First-principles data

With r2SCAN+rVV10, we obtain for Pb2CdS3 (Imm2) an electron band mass of 0.24 m_0.
Calculations on a neutral In vacancy defect in YInAl2N4 (I-4, no. 82) (periodic cell with 40 atoms) with HSE06 hybrid DFT yield a calculated max. energy gap near E_F of 0.964 eV, a calculated energy separation between the highest filled and lowest empty states of 0.539 eV, a total magnetic moment per cell of 3 μ_B and a maximum spin magnetic moment on a single atom of 0.445 μ_B.
Calculations on Ba3IrC3N3 (P63/m, no. 176) with r2SCAN+SOC yield a cell volume per atom of 21.5 Å³ per atom.
With r2SCAN+SOC, we obtain for Ca5SbP2 (Fmmm, no. 69) a DOS near E_F (about ±0.4 eV) of 0.272 states/eV per atom.
With DFT-LDA, we obtain for Ag substituting for Cu (site 1 of 2) in Cu3SbSe4 (I-42m) (1 in 12) (remark: doubtful: it includes the strain energy of another functional's geometry) a ΔE_sub of 0.27 eV.
Calculations on W3Mo2S5Se5 (Cm, no. 8) with revM11 yield a calculated max. energy gap near E_F of 5.565 eV and a calculated energy separation between the highest filled and lowest empty states of 5.565 eV.
With r2SCAN meta-GGA, we obtain for HfCo2NiSi5 (P3m1, no. 156) a cell parameter a of 3.851 Å and a unit cell dimension c of 9.691 Å.
Calculations on a (10-10)-oriented CoSn surface (P63/mmc, no. 194) (6.7 Å slab) with DFT (PBEsol) yield a DOS near E_F (about ±0.2 eV) of 0.983 states/eV per atom.
With HSEsol, we obtain for VNi (Pnma, no. 62) a DOS near E_F (about ±0.4 eV) of 0.558 states/eV per atom.
Calculations on SrMnSn (P4/nmm, no. 129) with r2SCAN meta-GGA yield a maximum spin magnetic moment on a single atom of 4.343 μ_B.
Calculations on AuCu3Sn2Bi2 (P3m1, no. 156) with HSE06 hybrid DFT yield a DOS near E_F (about ±0.2 eV) of 0.358 states/eV per atom.
Calculations on a neutral Ti vacancy defect (site 3 of 3) in SrTi2O5 (C2, no. 5) (periodic cell with 48 atoms) with HSE06 hybrid DFT yield a calculated max. energy gap near E_F of 2.240 eV, a calculated energy separation between the highest filled and lowest empty states of 2.240 eV and a maximum spin magnetic moment on a single atom of 0.894 μ_B.
Calculations on Ag substituting for Ir in A15 Nb3Ir (1 in every 8 substituted) with r2SCAN meta-GGA yield a DOS near E_F (about ±0.4 eV) of 0.759 states/eV per atom.
With DFT (PBEsol), we obtain for Ti5Se4 (I4/m, no. 87) a cell volume per atom of 17.5 Å³ per atom.
With r2SCAN+rVV10, we obtain for RuSnPb (Ima2) a DOS near E_F (about ±0.4 eV) of 0.693 states/eV per atom and a ΔE_mix vs. I4/mcm RuSn2 and I4/mcm RuPb2 of 18.67 meV/atom.
Calculations on a (100)-oriented SrSnS2 surface (P21/m, no. 11) (8.4 Å slab) with DFT-LDA yield a VBM depth below vacuum of 4.49 eV.
Calculations on a (110)-oriented Pd5Ni surface (P4/mmm, no. 123) (3.8 Å slab) with BEEF-vdW (remark: doubtful: it includes the strain energy of another functional's geometry) yield a γ_surf of 1.53 J/m2.
With DFT (PBEsol), we obtain for a neutral Sc-on-Ti antisite in Sr4ScTi3O12 (Im-3m) (40-atom cell) a DOS near E_F (about ±0.4 eV) of 0.449 states/eV per atom.
Calculations on RuFeCoGa (F-43m, no. 216) with DFT-LDA yield a DOS near E_F (about ±0.4 eV) of 0.870 states/eV per atom, a spin polarization P close to the Fermi level of 19.72 % and a maximum spin magnetic moment on a single atom of 2.680 μ_B.
Calculations on a sheet of NbMoSe3Te (Pmn21) (3 layers) with r2SCAN+rVV10 yield a DOS near E_F (about ±0.2 eV) of 0.732 states/eV per atom.
With DFT-LDA, we obtain for a neutral Sb vacancy defect in ordered GaP0.75Sb0.25 (I-42m, no. 121) (supercell size: 32 atoms, reference: pure elements) (remark: doubtful: it includes the strain energy of another functional's geometry) a defect formation enthalpy ΔH_f of 3.20 eV.
With rVV10, we obtain for Pb substituting for Bi (site 2 of 3) in Bi3SbSe3Te3 (Cm) (1 in 9) (remark: doubtful) a total magnetic moment per cell of 0.427 μ_B and a maximum spin magnetic moment on a single atom of 0.052 μ_B.
Calculations on Cl substituting for S (next to 2 As) in As2S5 (Fdd2, no. 43) (1 in every 30 substituted) with DFT-LDA yield a total magnetic moment per cell of 1 μ_B and a maximum spin magnetic moment on a single atom of 0.707 μ_B.
Calculations on Sn substituting for Sb (site 4 of 7) in In5Al3PSb7 (Pm, no. 6) (1 in every 14 substituted) with HSE06 hybrid DFT yield a calculated max. energy gap near E_F of 0.265 eV and a calculated energy separation between the highest filled and lowest empty states of 0.000 eV.